DFT results

When the elementary step SiH₃Cl* → SiH₃* + Cl* at the Co/Si-terminated (110) surface of CoSi₂ is calculated with optB88-vdW//rev-vdW-DF2 (remark: the same calculation in rev-vdW-DF2 missed its lab check; it probably has a faster way to split), the activation barrier from the adsorbed reactant is 0.56 eV and the energy of the transition state relative to the gas-phase reactant is 0.07 eV.
When an O atom (bonded to 2 In, 1 Ga and 1 Zn; 3.21 Å from the defect) at an O vacancy holding one H (charge +1; as H on metal; the missing O was bonded to 2 Ga and 1 Zn; nearest metals Zn at 2.2 Å, Ga at 2.2 Å, Ga at 2.4 Å, Zn at 2.8 Å and Ga at 3.2 Å) in amorphous InGaZnO₄ (a-InGaZnO₄) is calculated with r²SCAN (remark: such values missed their lab check; a learned potential made the glass), the quadrupole coupling C_Q of ¹⁷O is 2.18 MHz and the field-gradient asymmetry η is 0.49.
We ran r2SCAN+rVV10 on the reaction MoCl5 → MoCl4* + Cl* at a full inhibitor layer of acetylacetone (enol) (bound by Hacac + OH* → C5H7O2* + H2O; 2.0 per nm²) on amorphous TiO₂ surface with an OH density of 4.1 nm⁻² (cell footprint 1.46 nm²) (remark: not checked against measurements; in the adsorbed product the ligand only bridges to the surface; one patch of a glass that a learned potential made) and found that its reaction energy (from the separated reactants to the adsorbed products) is -1.24 eV.
When the reaction O-[C3H9Si]* + HfCpCl3 → O-Hf(C5H5)Cl2* + [C3H9Si]Cl (HfCpCl3 = trichloro(cyclopentadienyl)hafnium) at a full inhibitor layer of (dimethylamino)trimethylsilane (bound by SiMe3(NMe2) + H* → SiC3H9* + C2H7N; 2.8 per nm²) on amorphous SiO₂ surface with an OH density of 4.1 nm⁻² (1.45 nm² surface unit cell, gas-phase pressure of 10 Pa) is calculated with transition-state theory on optB88-vdW//r2SCAN+rVV10 (remark: not checked against measurements; one patch of a glass that a learned potential made; the slab has a lower form; with estimated vibrations), the Arrhenius activation energy of the reaction from the adsorbed state (250 °C) is 1.85 eV, the log10 of the rate constant of the reaction from the adsorbed state in s⁻¹ (250 °C) is -6.4, the log10 of the reverse rate constant in s⁻¹ (250 °C) is 0.9 and the log10 of the reaction probability per collision (250 °C) is -17.9.
When the gas-phase oxidative addition Pt(CH3)2 + Si2H6 → Pt(SiH3)2(CH3)2 is calculated with PW6B95-D3(BJ)//ωB97X-D3(BJ) (remark: the same calculation in ωB97M-V missed its lab check on transition metals' reaction enthalpies; a species has a lower, rearranged form), the reaction enthalpy at 298 K is -154.6 kJ/mol.
We ran B2GP-PLYP-D3(BJ)//ωB97X-D3(BJ) on the gas-phase dissociation Si(OtBu) → Si + OtBu (remark: not checked against measurements) and found that its bond dissociation energy at 0 K is 4.64 eV.
When the gas-phase dissociative ionization e⁻ + AsH2(OMe) → AsH2 + OCH3⁺ (rearranged) + 2 e⁻ is calculated with PBE0-D3(BJ)//ωB97X-D3(BJ) (remark: not checked against measurements), the thermochemical threshold energy at 0 K is 10.02 eV.
We ran r2SCAN ΔSCF on r2SCAN+rVV10 geometries on a C atom (in C8H20N2Si; bonded to 3 H and C; one of 4 alike) of reacted SiH2(NEt2)2 (split into C8H20N2Si (on Ru) and 2 × H (on Ru)) on pristine ruthenium (0001) substrate (at a coverage of 0.63/nm²) (remark: not checked against measurements; other products may be lower) and found that its initial-state part of the C 1s shift (relative to C bonded to 3 H and C in gaseous SiH2(NEt2)2, after adding the adsorbate-free surface's work function) is 1.26 eV.
We ran r2SCAN+rVV10 on rev-vdW-DF2 geometries on an ordered monolayer of the alkyne C8H6 (Si-H* + R-C≡CH → Si-CH=CHR*, R = phenyl) on Si(111), with one H on each top Si atom (3.13 molecules per nm², 2 per cell) (remark: not checked against measurements) and found that its reaction energy per molecule (from the uncoated surface and the gas, negative if favourable) is -2.47 eV.
We ran PBEsol ΔSCF on r2SCAN+rVV10 geometries on a Mo atom (in C5MoO5; bonded to 5 C, and to 2 Cu of the surface) of the adsorbed product of the step Mo(CO)6 → Mo(CO)5* + CO* on pristine copper (111) substrate (at a coverage of 1.14/nm²) (remark: its lab check passed, but had no case like this; its calibration, in a metal, may not carry over; the product may have lower forms; less sure for a transition metal in a compound) and found that its core-level Mo 3d5/2 binding energy (from the Fermi level, calibrated to one measured line) is 227.90 eV.
We ran HSE on a Zn vacancy defect neighboring a N dopant on an O site in zinc oxide (charge -2, spin 1/2, about Cs symmetry, nucleus: O with 4 Zn at 1.95 to 2.03 Å, 3.06 Å from the atom with the most spin, mean of 2 alike) and found that its isotropic ¹⁷O hyperfine coupling a is -12.4 MHz, its axial ¹⁷O hyperfine coupling b (A∥ = a + 2b) is -3.21 MHz, its quadrupole coupling eQVzz/h of ¹⁷O is 0.60 MHz, its field-gradient asymmetry η is 0.32, its net spin on the atom (in its Voronoi cell) is 0.018 electrons and its net s spin on the atom (in its PAW sphere) is 0.002 electrons.
We ran rev-vdW-DF2 on the reaction C2H4* → CH2CH* + H* on N/Ti-terminated TiN(100) and found that its C-H distance in the transition state (breaking bond) is 1.53 Å, its magnitude of the transition state's imaginary frequency (rigid slab) is 1049 cm-1, its net Bader charge on the adsorbate in the transition state is -0.18 e and its zero-point correction to the forward barrier is -0.15 eV.